Computed values

According to optB88-vdW//rev-vdW-DF2, formation of HI* and OH* from H<sub>2</sub>O* and I* on Al-terminated γ-TiAl(110) (remark: not checked against measurements) has a reaction energy relative to isolated adsorbed species, without coadsorbate interactions of 0.39 eV.
According to rev-vdW-DF2, the bond scission of adsorbed CH<sub>3</sub>CH<sub>2</sub>NHCH<sub>3</sub> that gives CH<sub>3</sub>CHNHCH<sub>3</sub>* and H* on ruthenium (10-15) (remark: not checked against measurements) has a reaction energy relative to isolated adsorbed species, without coadsorbate interactions of -0.42 eV.
At the RPBE//r2SCAN+rVV10 level, the reaction SiMe3(NMe2) → C5H14NSi* + H* (by C-H scission; SiMe3(NMe2) = (dimethylamino)trimethylsilane) on unpassivated (010)-oriented NiSi (Pnma axes, with b the smallest lattice constant) (1.13 nm² supercell) (remark: not checked against measurements; the slab has a lower form) shows a ΔE, separated reactants → adsorbed products, annealed surface of 0.93 eV.
At the r2SCAN+rVV10 level, the reaction Hf(NEtMe)4 → Hf(NEtMe)3* + NEtMe* (Hf(NEtMe)4 = tetrakis(ethylmethylamido)hafnium) on clean Cu(111) (1.48 nm² supercell) (remark: not checked against measurements) shows a ΔE, separated reactants → adsorbed products, annealed surface of -2.09 eV.
According to ωB97M-V//r2SCAN+rVV10, the reaction Ru(dmbd)(CO)3 → Ru(dmbd)(CO)2* + CO (Ru(dmbd)(CO)3 = tricarbonyl(2,3-dimethylbutadiene)ruthenium) at a full inhibitor layer of acetic acid (bound by AcOH + NH2* → C2H3O2* + NH3; 4.3 per nm²) on a-Si<sub>3</sub>N<sub>4</sub> slab terminated by NH<sub>2</sub> (4.3 nm⁻²) and NH (4.3 nm⁻²) (1.16 nm² supercell) (remark: not checked against measurements; its edge-sharing tetrahedra may be unusually reactive; one patch of a glass that a learned potential made; the slab has a lower form) has a ΔE<sub>rxn</sub> (separated reactants → separated products) of 1.61 eV.
According to rev-vdW-DF2, the reaction NbBr<sub>5</sub>* + SiH<sub>3</sub>* → NbBr<sub>4</sub>* + SiH<sub>3</sub>Br* on the Si-terminated NbSi<sub>2</sub>(10-12) surface (remark: this method puts whole depositions too far uphill) has a reaction energy relative to isolated adsorbed species, without coadsorbate interactions of -0.23 eV.
At the r2SCAN+rVV10 level, the etch step *Ti + *Cl → TiCl(g) (the Ti is an adatom, and takes Cl from the terrace) on (0001) surface of titanium carrying 0.8 Cl per nm² on the terrace (1.19 nm² surface cell) (remark: not checked against measurements; r2SCAN+rVV10's magnetism here may be an artefact) shows a reaction energy excluding product desorption of 0.04 eV.
According to r2SCAN+rVV10//rev-vdW-DF2, the reaction RhO(hfac)* → Rh(hfac)* + O* on Rh(111) (hfac: hexafluoroacetylacetonate) (remark: this method puts whole depositions too far uphill; the slab's lower magnetic state isn't used) has a reaction energy relative to isolated adsorbed species, without coadsorbate interactions of 0.22 eV.
According to rev-vdW-DF2//r2SCAN+rVV10, the reaction Ru(PhEt)(Et-chd) → Ru(PhEt)* + Et-chd* (Ru(PhEt)(Et-chd) = (1-ethyl-1,4-cyclohexadiene)(ethylbenzene)ruthenium) at a full inhibitor layer of trimethoxy(propyl)silane (bound by Si(nPr)(OMe)3 → SiC5H13O2* + CH3O*; 1.7 per nm²), less one molecule per cell, on bare TiN(100) surface (1.78 nm² supercell) (remark: not checked against measurements) has a reaction energy with the products still adsorbed, referenced to the separated reactants of -1.62 eV.
At the RPBE//rev-vdW-DF2 level, the bond scission of adsorbed CH<sub>2</sub>NC(CH<sub>3</sub>)NC that gives CHNC(CH<sub>3</sub>)NC* and H* on nickel (111) (remark: not checked against measurements) shows a reaction energy relative to isolated adsorbed species, without coadsorbate interactions of -0.06 eV.
At the r2SCAN+rVV10//rev-vdW-DF2 level, the reaction AlH2(MeCp)* → AlH2* + (MeCp)* on Al/Sc-terminated Al3Sc(111) (remark: this method puts whole depositions too far uphill) shows a reaction energy relative to isolated adsorbed species, without coadsorbate interactions of -0.77 eV.
According to rev-vdW-DF2//r2SCAN+rVV10, the reaction O-H* + HfCpCl3 → O-Hf(C5H5)Cl2* + HCl (HfCpCl3 = trichloro(cyclopentadienyl)hafnium) on model native oxide of Mo: a-MoO<sub>3</sub>, 4.1 OH nm⁻² (1.46 nm² supercell) (remark: not checked against measurements; one patch of a glass that a learned potential made) has a reaction energy with the products still adsorbed, referenced to the separated reactants of -0.47 eV, a ΔE<sub>rxn</sub> (separated reactants → separated products) of 0.05 eV and an energy cost of desorbing the volatile by-product of 0.52 eV.
According to HSE06-D3(BJ)//r2SCAN+rVV10 with a CCSD(T) cluster correction, the reaction Cl* + H* → HCl(g) (recombinative desorption) at two bonded surface atoms (Ge-Cl and Ge-H) on otherwise H-covered Ge(110) (1.36 nm² cell) (remark: not checked against measurements) has an energy change of reaction, final state = separated products of 2.13 eV, a surface reaction energy excluding product desorption of 1.86 eV and an energy needed to release the adsorbed product into the gas phase of 0.27 eV.
At the optB88-vdW//rev-vdW-DF2 level, the surface step MoH* + H* → Mo* + H<sub>2</sub>* on the Mo(111) surface (remark: this method puts whole depositions too far uphill) shows a reaction energy relative to isolated adsorbed species, without coadsorbate interactions of 0.96 eV.
At the r2SCAN+rVV10//rev-vdW-DF2 level, Al(N(CH<sub>3</sub>)<sub>2</sub>)3* → Al(N(CH<sub>3</sub>)<sub>2</sub>)2* + N(CH<sub>3</sub>)<sub>2</sub>* on the Al/Co-terminated CoAl(110) surface (remark: this method puts whole depositions too far uphill; the slab's lower magnetic state isn't used) shows a reaction energy relative to isolated adsorbed species, without coadsorbate interactions of -0.20 eV.
At the HSE06-D3(BJ)//r2SCAN+rVV10 level, the etch step (*O)3HfF + HF(g) + H2O(g) → (*O)2HfF2···*OH + H2O(g) (HF adding across the Hf-O back bond, with H2O as the proton's relay; Hf in place of the reacting Si atom) on (101) surface of α-cristobalite SiO<sub>2</sub> with a single-silanol density of 4.9 nm⁻² (1.63 nm² surface cell) (remark: not checked against measurements) shows a ΔE (separated reactants → separated products) of -0.89 eV, an energy of reaction for the most favourable site examined, with reactants and products at infinite separation of -1.23 eV and an energy of the adsorbed products relative to the separated reactants of -1.72 eV.
According to rev-vdW-DF2//r2SCAN+rVV10, the reaction O-H* + O-Hf(NMe2)3* → (O)2Hf(NMe2)2* + HNMe2 (later ligand exchange; following O-H* + Hf(NMe2)4 → O-Hf(NMe2)3* + HNMe2; the grafted Hf is bonded to one O and one OH of the surface) on a-Ta<sub>2</sub>O<sub>5</sub> surface, OH coverage 4.7 nm⁻² (1.27 nm² surface cell) (remark: not checked against measurements; one patch of a glass that a learned potential made; the initial surface has a lower form) has an energy change of reaction, final state = separated products of 0.61 eV, a ΔE<sub>rxn</sub> (separated products, best site found) of -0.28 eV and a surface reaction energy excluding product desorption of -1.00 eV.
At the r2SCAN+rVV10//rev-vdW-DF2 level, the reaction Rh(CH2CHCH2)(CH2CHCH)* → Rh(CH2CHCH2)* + CH2CHCH* on Si-terminated MnP-type RhSi(011) (axes b < a < c) (remark: this method puts whole depositions too far uphill) shows a reaction energy relative to isolated adsorbed species, without coadsorbate interactions of -0.31 eV.
At the rev-vdW-DF2//r2SCAN+rVV10 level, the reaction Cl* + H* → HCl(g) (recombinative desorption) at the two atoms of one dimer (Ge-Cl and Ge-H) on otherwise clean Si(001)-(2×1) with a Ge top layer (2.36 nm² surface cell) (remark: not checked against measurements) shows an energy change of reaction, final state = separated products of 1.66 eV, a surface reaction energy excluding product desorption of 1.37 eV and an energy needed to release the adsorbed product into the gas phase of 0.28 eV.
At the HSE06-D3(BJ)//r2SCAN+rVV10 with a CCSD(T) cluster correction level, the etch step F2(g) → F (on the site's neighbour H) + F (on the site's own Si), with the surface's Si-H parted, which frees HF (the first reaction of F2 near the Si-Si back bond of (*Si)(*SiH)2SiH) on Si(110), with one H on each top Si atom (1.25 nm² cell) (remark: not checked against measurements) shows an E<sub>rxn</sub> (product minus isolated reactants) of -6.84 eV.
According to r2SCAN on r2SCAN+rVV10 geometries, the reaction Si-O + HBr → Si-Br + H-O of one molecule with one Si-O bond in OSG (SiCOH) with two methyl groups per three Si atoms (modeled as Si<sub>27</sub>C<sub>18</sub>O<sub>45</sub>H<sub>54</sub>) (scission of one 1.63 Å bond chosen for its low-lying transition state, with 3 O and 1 C around the attacked silicon and 2 Si subtending 140° at the leaving oxygen) (remark: the same calculation in r2SCAN+rVV10 missed its lab check on reaction energies; the glass is a bond-switching model) has a reaction energy relative to the gas-phase molecule and the pristine glass (negative = exothermic) of 0.10 eV.
According to RPBE//rev-vdW-DF2, the reaction CHCHCHC* → CCHCHC* + H* on W(110) (remark: not checked against measurements) has a reaction energy relative to isolated adsorbed species, without coadsorbate interactions of -0.38 eV.
At the RPBE//rev-vdW-DF2 level, AlH(CH<sub>3</sub>)Cl* → Al(CH<sub>3</sub>)Cl* + H* on Al/Rh-terminated RhAl(110) (remark: this method puts whole depositions too far uphill) shows a reaction energy relative to isolated adsorbed species, without coadsorbate interactions of 0.03 eV.
According to rev-vdW-DF2, the reaction AlH3(N(CH3)3)* → AlH3* + N(CH3)3* on Al-terminated θ-CuAl2(001) (remark: this method puts whole depositions too far uphill) has a reaction energy relative to isolated adsorbed species, without coadsorbate interactions of 0.20 eV.